amorphous HfO2 film with TiN(001) top and bottom electrodes and 5.2 × 10¹⁴ cm⁻² of extra oxygen, N atom (bonded to 5 Ti at 2.06 to 2.10 Å; 3.0 Å from the defect's centre; 4.3 Å into the electrode from the electrode's outer plane) at an N vacancy (4.3 Å into the electrode from the electrode's outer plane) in a stack by PBEsol ΔSCF on r²SCAN geometries (remark: atoms' shifts narrowly missed their lab check; one small model of the interface; the stack has a lower, rebuilt form; includes a wider rearrangement of the stack) → defect-induced shift in the N 1s binding energy of the same atom -0.65 eV, ΔEB^initial(N 1s) vs. the same atom without the defect -0.54 eV, screening part of the defect-induced N 1s core-level shift (same atom, with vs. without the defect) -0.11 eV
indium(III) phosphide, vacant P lattice site, q = +1, no scattering by free electrons or holes by PBEsol (partly with r²SCAN force constants) + T-matrix and Boltzmann transport (remark: the same calculation in r2SCAN missed its lab check on dopants that give free carriers; the defect's scattering is probably a little low; rough, as it's largely extrapolated to long waves; a lower structure may have been missed; this charge state may not be the stable one; rough, as an atom is too loosely held to be harmonic) → lattice thermal conductivity κL (300 K, 1e21 defects/cm³) 3.65 W/(m K)
surface reaction Ta(NH3)Cl4* → TaCl4* + NH3* on the N termination of ε-phase TaN(10-11) by rev-vdW-DF2 (remark: this method puts whole depositions too far uphill) → reaction energy at infinite separation of the adsorbed species -0.87 eV
C2H4 on Rh(211) by r²SCAN+rVV10//rev-vdW-DF2 (remark: the same calculation in rev-vdW-DF2 missed its lab check on binding energies; the slab's lower magnetic state isn't used) → Gibbs adsorption energy within the harmonic approximation at 200 °C and 10 Pa -0.69 eV, Gibbs adsorption energy within the harmonic approximation at 300 °C and 10 Pa -0.45 eV, Gibbs adsorption energy within the harmonic approximation at 400 °C and 10 Pa -0.22 eV
ClF3 on hydroxylated α-cristobalite SiO2(101) with 4.9 Q3 silanols per nm², 0.61 intact molecules per nm² by ωB97M-V//r²SCAN+rVV10 (remark: the same calculation in r2SCAN+rVV10 missed its lab check; at best metastable, as a reacted form is lower in r2SCAN+rVV10) → electronic adsorption energy ΔE_ads, exothermic negative -0.55 eV
Al–O bond cleavage in the Al silicate cluster model [Al(OH)3-OSi(OH)3]⁻ by HF2⁻ in aqueous solution, extra explicit waters: 3, etchant: 1 M, path: new group binds to the metal first by ωB97M-V/SMD//B3LYP-D4 (remark: this method missed its lab check; continuum solvation is poor at so high a charge; includes the metal's uptake of water; the metal may hold too few waters; forms with a further bridge, which can be much lower, were left out) → ΔEel(separated reactants → reactant complex) -80.1 kJ/mol, electronic energy of transition state 1 (aluminum–fluorine bond formation) referenced to the infinitely separated reactants -63.6 kJ/mol, ΔEel(INT1, bond intact, new non-aqua ligand on the metal) vs. separated reactants -115.4 kJ/mol, electronic energy of the second transition state (formation of the Al–F bond) with respect to the isolated reactants -86.2 kJ/mol, electronic energy of the second reaction intermediate referenced to the free reactants (before bond cleavage, metal bearing a new non-water ligand) -116.3 kJ/mol, E_elec(TS3, Al–O cleavage) − ΣE_elec(isolated reactants) -61.9 kJ/mol
a free-standing (100) film of 6 cation layers cut from monoclinic (P21/c) ZrO2, with 1 HCl taken up on each face per 28 Å² cell by r²SCAN+rVV10 (remark: not checked against measurements) → σ_surf along the 5.23 Å cell vector (tension-positive convention) -0.35 N/m, surface stress component perpendicular to the 5.23 Å axis (positive in tension) -0.78 N/m, shear surface stress abs(f12) (axis 1 along the 5.23 Å lattice vector) 0.20 N/m
[Mn(C3H4N2)(H2O)5]²⁺ in aqueous solution, octahedral, sextet, ligand bound by 1 ring N, protonated at ring N; ligand, in any protonation state: pyrazole by B3LYP-D4/C-PCM with 12 explicit outer waters → average distance from manganese to the nitrogen donor in the ligand's ring 2.199 angstrom, mean Mn–O(H2O) bond length 2.236 angstrom, number of hydrogen bonds accepted from the solute by outer-shell water molecules 10, number of H-bonds accepted from outer-shell waters 3
dissociative electron attachment to gas-phase SnH2Br yielding SnHBr⁻ + H by CCSD(T)//ωB97X-D3(BJ) (remark: not checked against measurements) → Eth (thermochemical, 0 K) 0.07 eV
solid Fe(C8H14NO)2 (C8H14NO has SMILES CC([O-])=CC(C)=NC(C)C), molecular crystal, space group Iba2, 4 formula units per primitive cell by r²SCAN+rVV10//rev-vdW-DF2 (remark: the same calculation in rev-vdW-DF2 missed its lab check on differences between like compounds) → static sublimation energy without vibrational contributions 146.3 kJ/mol, enthalpy of sublimation at 298 K, estimated as the static sublimation energy minus 2RT 141.3 kJ/mol
zinc(II) oxide, vacancy on the O sublattice, charge +1, spin 1/2, about C3v symmetry, nucleus: Zn with 4 O at 1.96 to 2.01 Å, 5.26 Å from the atom with the most spin, mean of 3 alike by DD-PBE0 on HSE06 geometries (remark: this charge is never the stable one; the isotropic part lacks core polarization) → ⁶⁷Zn isotropic hyperfine interaction A_iso 2.28 MHz, axial hyperfine parameter b(⁶⁷Zn) (where A∥ = a + 2b) 0.25 MHz
As substitutional at the S site of freestanding single-layer GaS by r²SCAN+rVV10 (remark: not checked against measurements) → formation energy of the neutral defect relative to solid As and α-S 2.19 eV
clean molybdenum (110) surface, reaction MoCl5 → MoCl4* + Cl* at a full inhibitor layer of trimethoxy(phenyl)silane (bound by SiPh(OMe)3 → SiC9H13O3* + ½ H2; 1.3 per nm²), less one molecule per cell,, at a gas pressure of 10 Pa, in a 1.54 nm² simulation cell by transition-state theory on r²SCAN+rVV10 (remark: not checked against measurements; an upper limit; with estimated vibrations) → log10 of the reactive sticking coefficient at 400 °C 0.0
amorphous Si3N4 with surface densities of 4.3 NH2 and 4.3 NH per nm², reaction N-H* + HfCpCl3 → N-HfCl3* + CpH (HfCpCl3 = trichloro(cyclopentadienyl)hafnium), at a gas pressure of 10 Pa, in a 1.16 nm² simulation cell by transition-state theory on r²SCAN+rVV10 (remark: this method missed its lab check on sticking probabilities; its edge-sharing tetrahedra may be unusually reactive; one patch of a glass that a learned potential made; the slab has a lower form; with estimated vibrations) → lg(A/s⁻¹) for the forward reaction of the adsorbed reactant, T = 250 °C 12.1, base-10 logarithm of the unimolecular rate constant from the adsorbed state in s⁻¹ at 250 °C -3.8
adsorbate-free Ir(111), surface Ir atom (bonded to 9 Ir, and to Hf of the adsorbate; 0.1 Å above the adsorbate-free surface's top heavy atom) beside the adsorbed product of the step Hf(NMe2)4 → Hf(NMe2)3* + NMe2*, θ = 0.98 nm⁻² by PBEsol ΔSCF on r²SCAN+rVV10 geometries (remark: its lab check passed, but had no case like this; the product may have lower forms) → Fermi-referenced Ir 4f7/2 XPS binding energy calibrated to a single measured peak 60.38 eV, iridium 4f7/2 core-electron binding energy shift (ΔCEBE) from the same level in the substrate -0.43 eV
free-standing (101) slab of polar orthorhombic (Pca21) HfO2 with 8 cation layers, polar axis ∥ c, double-sided NH3 adsorption at 1 per 36 Å² per face by one-shot HSE06 on r²SCAN+rVV10 orbitals and geometries (remark: not checked against measurements; includes the effect of the field from its faces' net charge; it may have no barrier to the lower form; only metastable) → slab energy in excess of the bulk crystal and free NH3 at 0 K, divided by the total area of both surfaces 1.193 J/m^2, formation energy relative to monoclinic P21/c bulk and gas-phase NH3 at 0 K 410.7 meV per cation, ΔE_ads per NH3 vs. the bare slab (exothermic if negative) -1.677 eV
HfAl3 (space group I4/mmm), substitutional Cl (Cl_Hf) in the off-centre configuration, D0₂₂ phase by PBEsol (remark: not checked against measurements) → E_f − E_f,min for Cl sites, Al-rich limit bounded by zero native defect formation energy 0.00 eV, E_f − E_f,min for Cl sites, Hf-rich limit bounded by zero native defect formation energy 2.49 eV, E_f − E_f,min for Cl sites at mid-range chemical potentials 1.02 eV
substitutional aluminum (Al_Ga) with additional hydrogen near the a-Al2O3/a-InGa3Zn2O8 heterointerface, 0.3 Å into the a-InGa3Zn2O8 from interface 1 by HSE06 (remark: one site in one model; shallow levels aren't counted) → equilibrium charge state over the entire bandgap of amorphous InGa3Zn2O8 1 e
bare Ru(0001), HfI4 adsorbed on a full inhibitor layer of butanal (bound by butanal → C4H7O* + ½ H2; 3.8 per nm²), less one molecule per cell,, 1.57 nm² cell, gas at 10 Pa by transition-state theory on r²SCAN+rVV10 (remark: not checked against measurements; with estimated vibrations) → log10(θ) at adsorption-desorption equilibrium for the intact molecule, 250 °C, reactions ignored 0.0
bimolecular oxidative-addition reaction between RhCl(PF3)(g) and NH3(g) producing RhH(NH2)Cl(PF3)(g) by PBE0-D3(BJ)//ωB97X-D3(BJ) (remark: the same calculation in ωB97M-V missed its lab check on activation energies) → Δ‡H at 298 K (triplet PES, referenced to separated reactants) 91.6 kJ/mol
the first intermediate in the aqueous cleavage of the Si-C bond of Si(OH)3-CH2SiH3 (a cluster model of SiC or SiCO) by HF, 3 further explicit waters, etchant at 1 mol/L, dissociative path; at this point: with the bond whole by B3LYP-D4/C-PCM → silicon–carbon separation along the bond to the leaving group 2.081 angstrom
bare (100) face of TiN, reaction BuCHCH2 → C6H11* + H* (by C-H scission, with the H going to the surface's N; BuCHCH2 = 1-hexene), at a gas pressure of 10 Pa, in a 1.16 nm² simulation cell by transition-state theory on optB88-vdW//r²SCAN+rVV10 (remark: r2SCAN+rVV10 missed its lab check on sticking probabilities; crowded by its periodic images; the product can fall back, so it assumes a further step that takes 1 s; with estimated vibrations) → log10 of the site-normalised net rate (s⁻¹) at 150 °C, parallel reactions not considered -14.9, log10 of the site-normalised net rate (s⁻¹) at 250 °C, parallel reactions not considered -14.7, log10 of the site-normalised net rate (s⁻¹) at 350 °C, parallel reactions not considered -14.6, log10 of the site-normalised net rate (s⁻¹) at 450 °C, parallel reactions not considered -14.4
wz-AlN:Li,P with 4.17% Li and 4.17% P as percentages of all cation sites, zero stress, one Al44Li2P2N48 special quasirandom structure (SQS) by HSE06 (remark: the same calculation in r2SCAN+rVV10 missed its lab check) → electromechanical coupling factor kt² 7.2 %
aqueous cleavage of the Si-O bond of Si(OH)2-O in the ring Si(OH)2O(SiH2O)4 (a cluster model of SiO2) by HF, 3 additional explicit H₂O, etchant at 1 mol L⁻¹, associative reaction path by r²SCAN-D4/SMD//B3LYP-D4 (remark: this method missed its lab check) → Gibbs free energy barrier at 25 °C (largest rise from the reactants or any preceding minimum) 42.4 kJ/mol, log10 of the reaction rate per bond in 1/s from the Eyring equation at 25 °C with 1 M etchant 5.4
H atom transfer from adsorbed C2H2 to the Si-terminated C54-TiSi2(111) surface, leaving CHC* by optB88-vdW//rev-vdW-DF2 (remark: the same calculation in rev-vdW-DF2 missed its lab check) → activation energy from the adsorbed reactant 1.75 eV, Ea,app (from the gas-phase reactant) -0.68 eV
Si(111) with a monolayer of H (one on each outermost Si atom), etch step (*Si)3SiBr + HBr(g) → (*Si)2SiBr2 + *SiH (HBr breaking the Si-Si back bond), simulation box with 1.15 nm² in-plane area by RPBE//r²SCAN+rVV10 (remark: not checked against measurements) → energy change on adsorption of the intact reactant (negative if bound) 0.03 eV
binding of neutral C2H8O7P2 to [TaO(OH)3(H2O)2] in water yielding [Ta(C2H6O7P2)(OH)3(H2O)] and 2 H2O, ligand, in any protonation state: 1-hydroxyethane-1,1-diphosphonate by r²SCAN-D4/SMD//B3LYP-D4 with no outer waters (remark: not checked against measurements, and ωB97M-V/SMD's mean absolute error on binding constants is 8.1 log units) → log K at 25 °C 16.3
the reaction CH3CH2CH2CH* → CH3CH2CH2C* + H* on Si-terminated CoSi2(111) by RPBE//rev-vdW-DF2 (remark: not checked against measurements) → reaction energy at infinite separation of the adsorbed species 0.65 eV
V_O in amorphous In-Ga-Zn-O (In:Ga:Zn = 2:3:1 at. ratio), EF at CBM, ½O2 as reference state, 174-atom structure no. 8 by HSE06 (remark: a learned potential made the glass; not checked against measurements; corrected for the glass's own relaxation) → lowest defect formation energy over all sites, charge state +2 2.19 eV
substitutional carbon on the silicon site in the vicinity of the polar-face 4H-SiC/SiO2 interface, 0.8 Å into the 4H-SiC from interface 1, the Si face, (0001), of 4H-SiC against SiO2, at a site bonded to 3 C + 1 O by TASK (remark: one site in one model; a metastable level in HSE06; not converged with the cell's size; the same calculation in HSE06 missed its lab check) → -1/-2 CTL referenced to the 4H-SiC VBM 2.70 eV
SiClI3 adsorbed on Si-terminated tetragonal WSi2(112) by r²SCAN+rVV10//rev-vdW-DF2 (remark: the same calculation in rev-vdW-DF2 missed its lab check; an adsorbate has partly split) → adsorbate binding energy (negative = attractive) -1.05 eV, E_form using HCl, SiH4, HI and H2 gases as references -3.91 eV
gas-phase DEA pathway from MoF5(NH2) to the fragment anion NH2⁻ and its neutral counterpart MoF5 by r²SCAN-D4//ωB97X-D3(BJ) (remark: not checked against measurements) → Eth (thermochemical, 0 K) 1.89 eV